Calculated properties

1T-ZrTe2 [P-3m1], +1% uniaxial strain along [11-20]; DFT (LDA); DOS within ~0.2 eV of EF 0.315 states/eV per atom; average Fermi velocity 4.309 10⁵ m/s; strain energy Es 0.651 meV per atom; uniaxial tensile stress (negative in compression) 0.721 GPa
Pd₂W [#71]; WC; DOS within ~0.2 eV of EF 0.570 states/eV per atom; average Fermi velocity 4.957 10⁵ m/s
ScTe [#129]; DFT-HSE06; DOS within ~0.2 eV of EF 0.517 states/eV per atom; average Fermi velocity 4.526 10⁵ m/s
ScHf3Nb2 [P-62m], on the lattice of ScHf3Zr2; MS2; DOS within ~0.2 eV of EF 1.300 states/eV per atom
Pt₄Ru [#87]; DFT-HSE06; DOS within ~0.2 eV of EF 0.808 states/eV per atom; arithmetic mean of the Voigt and Reuss shear moduli 112.3 GPa; Hill-averaged Young's modulus 298.8 GPa; second-order elastic constant C11 428.9 GPa; second-order elastic constant C12 218.0 GPa; second-order elastic constant C13 235.8 GPa
CoBa₂SbO₆ [#225]; r2SCAN-L (remark: not the ground state); DOS within ~0.2 eV of EF 0.578 states/eV per atom; spin polarization P close to the Fermi level -93.71 %; largest atomic spin magnetic moment 2.870 μB
AlIn₄N₃Sb₂ [#44]; DFT-HSE06; DOS within ~0.2 eV of EF 0.155 states/eV per atom
Pd [#225]; DFT-HSE06; DOS within ~0.2 eV of EF 1.536 states/eV per atom; average Fermi velocity 3.698 10⁵ m/s
Ti₄C₂PS [#187]; HSEsol; DOS within ~0.2 eV of EF 0.321 states/eV per atom
Fe₄V [#139]; TM (remark: doubtful); DOS within ~0.2 eV of EF 0.548 states/eV per atom; spin polarization P close to the Fermi level 18.98 %; largest atomic spin magnetic moment 2.477 μB
Ge3Sn [R3m]; OFR2; DOS within ~0.2 eV of EF 0.049 states/eV per atom
TaTi₂Ge [#225], using the Ti₂TaSn cell parameters; MS-B86bl; DOS within ~0.2 eV of EF 0.801 states/eV per atom; average Fermi velocity 3.176 10⁵ m/s
SnTiS₂Se₂ [#6], at 6 GPa; TM; DOS within ~0.2 eV of EF 0.221 states/eV per atom
Zr₂SiP₃ [#115]; TM; DOS within ~0.2 eV of EF 0.263 states/eV per atom
InPd₂Zn [#225]; DFT-PBEsol; DOS within ~0.2 eV of EF 0.360 states/eV per atom; average Fermi velocity 9.887 10⁵ m/s; orientationally averaged unscreened plasma frequency 7.909 eV; (ρλ)_avg over directions 8.100 10⁻¹⁶ Ω m²
Ca2Co3Au [R-3m], +2% biaxial strain in the (10-10) plane, other dimensions held; DFT-r2SCAN; DOS within ~0.2 eV of EF 0.577 states/eV per atom; spin polarization P close to the Fermi level -55.36 %; largest atomic spin magnetic moment 1.728 μB; strain energy Es 7.593 meV per atom; average in-plane stress (tensile positive) 3.310 GPa
SnY₂N [#166]; rev-vdW-DF2; DOS within ~0.2 eV of EF 0.282 states/eV per atom; average Fermi velocity 6.149 10⁵ m/s
TiRu2MoN4 [P3m1]; BLYP; DOS within ~0.2 eV of EF 0.739 states/eV per atom
Au₂V [#139]; DFT-r2SCAN (remark: not the ground state); DOS within ~0.2 eV of EF 0.643 states/eV per atom; average Fermi velocity 3.487 10⁵ m/s; spin polarization P close to the Fermi level 54.05 %; largest atomic spin magnetic moment 2.124 μB
CuAu [P6/mmm]; SOGGA; DOS within ~0.2 eV of EF 0.326 states/eV per atom
B2 MgAu [#221]; DFT-r2SCAN; DOS within ~0.2 eV of EF 0.270 states/eV per atom; average Fermi velocity 14.04 10⁵ m/s
Al₃Ru₂Rh [#123]; DFT (LDA); DOS within ~0.2 eV of EF 0.594 states/eV per atom
AuPd₃Ca₂ [#166]; DFT-HSE06; DOS within ~0.2 eV of EF 0.318 states/eV per atom
ZrSb₂ [#129]; DFT-r2SCAN; DOS within ~0.2 eV of EF 0.387 states/eV per atom; orientationally averaged unscreened plasma frequency 4.246 eV; ħω_p,ab 4.971 eV; c-axis Drude plasma frequency 2.158 eV; (ρλ)_avg over directions 19.11 10⁻¹⁶ Ω m²; basal-plane ρλ 14.24 10⁻¹⁶ Ω m²
B11 TiAu [P4/nmm], +1.12% shear strain between [110] and [001]; DFT (LDA); DOS within ~0.2 eV of EF 0.512 states/eV per atom; average Fermi velocity 4.278 10⁵ m/s; strain energy Es 0.666 meV per atom; shearing stress 1.172 GPa
ordered TaVGe₀.₅Si₀.₅ [#99]; optB88-vdW; DOS within ~0.2 eV of EF 0.574 states/eV per atom
LaBa₃O₄ [#12], -4.5% biaxial (001) strain at constant perpendicular cell length; DFT (LDA); DOS within ~0.2 eV of EF 0.209 states/eV per atom
Rh₂LaSi₂N [#139], +1.5% biaxial strain parallel to (100); OFR2; DOS within ~0.2 eV of EF 0.383 states/eV per atom; strain energy Es 5.918 meV per atom; average in-plane stress (tensile positive) 4.068 GPa
CuNiLaCa [#38]; r2SCAN+SOC; DOS within ~0.2 eV of EF 0.726 states/eV per atom; average Fermi velocity 3.504 10⁵ m/s
Al₂Pd₄TiSc [#123]; BLYP; DOS within ~0.2 eV of EF 0.648 states/eV per atom
NiIrW₂ [#25]; DFT-PBEsol; DOS within ~0.2 eV of EF 0.639 states/eV per atom; average Fermi velocity 4.327 10⁵ m/s; arithmetic mean of the Voigt and Reuss shear moduli 151.6 GPa; Hill-averaged Young's modulus 393.4 GPa; Poisson's ratio from the Hill-averaged bulk and shear moduli 0.298; polycrystalline longitudinal sound velocity 5.346 km/s
WV₄ [#166]; WC; DOS within ~0.2 eV of EF 1.441 states/eV per atom